Computed values

Q: What does HSE06 give for a complex of a Li-for-Ga substitution and a Sc-for-Ga substitution in gallium nitride (GaN) (charge -1, spin 1/2, about C1 symmetry, nucleus: N with 3 Ga at 1.94 to 1.95 Å and 1 Li at 2.36 Å, with the most spin)?
A: The smallest-magnitude principal value of the ¹⁴N hyperfine tensor is -7.36 MHz, the ¹⁴N principal hyperfine coupling constant (middle by magnitude) is -7.43 MHz, the largest-magnitude principal value of the ¹⁴N hyperfine tensor is 102 MHz and the core contribution to A_iso(¹⁴N) is -36.9 MHz.

Q: What does DD-PBE0 on HSE06 geometries give for a complex of a N-for-O substitution and a Si-for-Al substitution in corundum (alumina) (charge -1, spin 1/2, about C1 symmetry, nucleus: O with 3 Al at 1.79 to 1.91 Å, 2.37 Å from the atom with the most spin) (remark: this charge is never the stable one)?
A: The isotropic hyperfine interaction with the oxygen-17 nucleus is -82.1 MHz, the axial component of the ¹⁷O hyperfine tensor, (A∥ − A_iso)/2 is -9.80 MHz, the e²qQ/h for ¹⁷O is 2.75 MHz and the Voronoi spin population of the atom is 0.074 electrons.

Q: What does r2SCAN give for an extra Co atom in silicon-rich hydrogenated amorphous silicon nitride (SiN:H) with 13% H (charge 0, mean over cells' lowest sites) (remark: this method missed its lab check; the glass is a bond-switching model)?
A: The shortest Co–X distance (X = any atom) is 1.75 Å.

Task: estimate the rev-vdW-DF2//r²SCAN+rVV10 result for the reaction Cl* + AlMe2* → AlMe2Cl (ligand's removal by a reducing agent's fragment; following AlMe2Cl → AlMe2* + Cl*; the grafted Al is bonded to four W of the surface) on bare W(110) (1.13 nm² cell) (remark: not checked against measurements; the starting surface has a lower form).
Answer: reaction energy to the separated products 2.40 eV, reaction energy to the adsorbed products, before desorption 0.38 eV and desorption energy of the gaseous product 2.01 eV

Q: What does DD-RSH-CAM give for a Gd-for-Si substitution in hafnium silicate (HfSiO4) (I4_1/amd) (remark: a charge may not be stable; this method missed its lab check; 4f levels left out)?
A: The E(+1/0) - E_VBM is 2.79 eV, the E_CBM - E(+1/0) is 6.10 eV, the E(0/−1) - E_VBM is 3.00 eV and the E_CBM - E(0/−1) is 5.90 eV.

Task: estimate the RPBE ΔSCF on r²SCAN+rVV10 geometries result for a C atom (bonded to 3 H and C, and to Ru of the surface) of intact adsorbed Mo(NtBu)2(NMe2)2 on clean (0001) surface of ruthenium (surface coverage 0.63 nm⁻²) (remark: its lab check passed, but had no case like this; partly dissociated, with a bond stretched by over 18%).
Answer: BE(C 1s) relative to the Fermi edge with single-line experimental calibration 284.32 eV

Q: What does r2SCAN give for an extra Ni atom in amorphous sp²-bonded BN (net charge +1, mean of per-cell minimum-energy sites) (remark: the glass is a bond-switching model)?
A: The QTAIM charge of Ni is 0.71 e and the M_tot is 1 μB.

Task: estimate the binary-encounter-Bethe (BEB) theory on G0W0 levels//ωB97X-D3(BJ) result for gaseous B(CF3)3 (name: tris(trifluoromethyl)borane) (remark: not checked against measurements).
Answer: electron energy at the peak of the ionisation cross section 118 eV

Task: estimate the r2SCAN result for barium stannate (BaSnO3) (Pm-3m) (cubic perovskite phase, loaded in tension along [111] under uniaxial-stress conditions) (remark: past the first instability in r2SCAN).
Answer: lateral strain in the [1-10] direction at 27.5% elongation -3.8 %, lateral strain in the [1-10] direction at 30% elongation -3.9 %, lateral strain in the [1-10] direction at 32.5% elongation -4.1 %, lateral strain in the [1-10] direction at 35% elongation -4.2 %, lateral strain in the [1-10] direction at 37.5% elongation -4.3 % and lateral strain in the [1-10] direction at 40% elongation -4.5 %

Task: estimate the transition-state theory on r²SCAN+rVV10 result for the reaction I* + H* → HI(g) (recombinative desorption) at the two atoms of one dimer (Ge-I and Sn-H) on otherwise H-covered Ge(001)-2×1 (2.56 nm² cell) (remark: this method missed its lab check on barriers; the products lie above the transition state).
Answer: lg(k/s⁻¹) at 300 °C -0.6, lg(k/s⁻¹) at 400 °C 1.5 and lg(k/s⁻¹) at 500 °C 3.1

Q: What does r2SCAN give for C on N's site next to Y on Al's site in wurtzite AlN (P63mc) (charge +3, C1 symmetry, local vibrational mode: the only one, mainly a stretch of N-C) (remark: the structure may be metastable in r2SCAN)?
A: The fractional contribution of the defect's carbon atom to the kinetic energy of the mode is 0.58, the squared amplitude of the normalised mass-weighted eigenvector on one N atom at a distance of 1.40 Å from the defect C is 0.39 and the vibration angle of the defect's C atom with respect to the c-axis is 30 deg.

Task: estimate the optB88-vdW//rev-vdW-DF2 result for adsorbed CH2CCHCC on the Al/Cu-terminated (001) facet of the η2 phase of CuAl (lattice parameters a > c > b) (remark: the same calculation in rev-vdW-DF2 missed its lab check).
Answer: formation energy ΔEf with respect to gaseous CH4 and H2 6.39 eV

Task: estimate the r²SCAN on r²SCAN+rVV10 geometries result for a C atom (bonded to H, 2 C and Ru; one of 4 alike) of intact adsorbed (benzene)(1,3-cyclohexadiene)ruthenium on bare RuAl(110) (coverage 1.00 per nm²) (remark: partly dissociated, with a bond stretched by over 18%; at best metastable, as a reacted form is lower).
Answer: net Bader charge of the carbon atom in the ground state -0.21 e and CLS_max − CLS_min for C 1s over like atoms (initial state) 0.45 eV

Q: What does DD-r²SCAN give for a complex of an In-for-Hf substitution and a N-for-O substitution in m-hafnium oxide (lowest formation energy configuration for each q) (remark: not checked against measurements)?
A: The E(+3/+1) - E_VBM is 1.95 eV, the linear pressure coefficient of ε(+3/+1) − E_VBM is -13 meV/GPa and the pressure coefficient of EC − ε(+3/+1) is 21 meV/GPa.

Task: estimate the LAK on r²SCAN geometries result for an O atom (bonded to 3 Ga; 2.44 Å from the defect) at an O vacancy with one H 4.3 Å away (charge +1; as H on metal; the missing O was bonded to 1 In and 2 Ga; the metals nearest to the vacant site are Ga at 1.9 Å, In at 2.0 Å, Ga at 2.3 Å, In at 2.9 Å and Ga at 3.5 Å) in a-InGaO (In:Ga = 1:2) (remark: such values missed their lab check; a learned potential made the glass).
Answer: electric quadrupole coupling constant C_Q of the O-17 nucleus 3.42 MHz

Task: estimate the harmonic transition-state theory on rev-vdW-DF2 result for cyclo[CCCHCHCH]* -> CHCHCHCC* on Hf/N-terminated HfN(100) (remark: this method missed its lab check on barriers; the saddle has no imaginary mode on a rigid slab; the barrier may be too low, as DFT didn't follow the whole path).
Answer: log10 of the forward rate coefficient in s⁻¹ at 200 °C 1.2, log10 of the forward rate coefficient in s⁻¹ at 300 °C 3.4, log10 of the forward rate coefficient in s⁻¹ at 400 °C 4.9 and log₁₀ of the backward rate constant kb (s⁻¹) at 300 °C 6.5

Q: What does r²SCAN-D4//ωB97X-D3(BJ) give for the gas-phase insertion Ti(N(CH3)2)2Cl2 + SiCl2 → Ti(N(CH3)2)2(SiCl3)Cl (remark: the same calculation in ωB97M-V missed its lab check on transition metals' reaction enthalpies)?
A: The heat of reaction ΔH at 298 K is -95.1 kJ mol⁻¹.

Q: What does r²SCAN ΔSCF give for a Zn atom (neighbours O at 1.91, 1.97 and 2.05 Å; H at 1.87 Å; nearest metal Zn at 3.12 Å; 1.87 Å from the defect) at an O vacancy holding one H (charge +1; as H on metal; the missing O was bonded to 2 In and 2 Zn; nearest metals Zn at 1.9 Å, In at 2.0 Å, Zn at 2.3 Å, In at 2.4 Å and Ga at 3.4 Å) in amorphous InGaZnO4 (cooled at 3 K/ps) (remark: not checked against measurements; a learned potential made the glass; without the cell's charged background, about 0.2 eV higher per unit of positive charge)?
A: The Zn 2p XPS binding energy shift vs. the mean over Zn atoms in the defect-free film is 0.32 eV.

Q: What does r2SCAN give for Cl on C's site next to P on Si's site in 4H-SiC (P63mc) (4H polytype, charge +2, Cs symmetry, local vibrational mode: the 3rd highest of 3, mostly of atoms other than the defect's P, in a phonon gap) (remark: its lab check passed, but had no case like this)?
A: The vibrational frequency in the harmonic approximation is 667 cm-1.

Q: What does r2SCAN give for a Zn atom (bonded to 4 O; 2.46 Å from the defect) at interstitial H (charge +1; as a hydroxyl; nearest metals Zn at 2.4 Å, Zn at 2.5 Å, Zn at 2.5 Å, In at 2.8 Å and Zn at 2.9 Å) in a-InZnO (In:Zn = 2:1) (remark: not checked against measurements; a learned potential made the glass; without the cell's charged background, about 0.2 eV higher per unit of positive charge; with the core hole its sign may differ)?
A: The initial-state Zn 1s core-level shift (CLS) from the mean Zn binding energy in the defect-free film is 0.30 eV and the ΔEB(Zn 1s, initial state) with respect to the same site in the defect-free cell is 0.42 eV.

Task: estimate the r²SCAN molecular dynamics result for the recoil ejection of Si(OH)2 from the surface of α-SiO2(0001) (quartz) with 9.7 geminal Si–OH per nm² (Si(OH)2 launched outward along the surface normal with 17.04 eV, all its atoms at one velocity, 2 Si-O surface bonds, Si 1.00 Å below the highest atom, 1.44 nm² cell at 0 K, single run, the outgoing fragment being the kicked atoms with any ligands still hanging on, minus any that broke away) (remark: may be off, as the trajectory didn't conserve energy well).
Answer: spin moment integrated in the departing fragment's atomic spheres at 183.05 fs 0.00 μB, spin moment integrated in the departing fragment's atomic spheres at 254.7 fs 0.00 μB and spin moment integrated in the departing fragment's atomic spheres at 310.47 fs 0.00 μB

Q: What does G0W0@ωB97X-D3(BJ)//ωB97X-D3(BJ) give for gaseous Si(OEt)3 (name: triethoxosilicon) (remark: not checked against measurements)?
A: The ionization energy of occupied level 1, counted from the highest, degenerate levels grouped is 7.8 eV, the ionization energy of occupied level 2, counted from the highest, degenerate levels grouped is 10.8 eV, the ionization energy of occupied level 3, counted from the highest, degenerate levels grouped is 11.5 eV, the ionization energy of occupied level 4, counted from the highest, degenerate levels grouped is 11.6 eV, the ionization energy of occupied level 5, counted from the highest, degenerate levels grouped is 11.8 eV and the ionization energy of occupied level 6, counted from the highest, degenerate levels grouped is 12.2 eV.

Task: estimate the rev-vdW-DF2 result for an ordered monolayer of the alcohol C18H38O (R-OH → RO* + ½ H2, R = octadecyl) on bare NiAl(110) surface (1-molecule cell, 4.33 molecules/nm²) (remark: this kind of calculation missed its lab check).
Answer: monolayer height, measured from the uncoated surface's highest atom to the molecules' highest atom with H omitted 18.7 Å

Task: estimate the r²SCAN on r²SCAN+rVV10 geometries result for a surface O atom (bonded to 2 La, and to Mo of the adsorbate; 1.0 Å above the adsorbate-free surface's top heavy atom) beside intact adsorbed MoF6 on bare hexagonal La2O3(0001) (coverage 0.83 per nm²) (remark: partly dissociated, with a bond stretched by over 18%; at best metastable, as a reacted form is lower; a bond of the surface opens).
Answer: net Bader charge of the oxygen atom in the ground state -0.95 e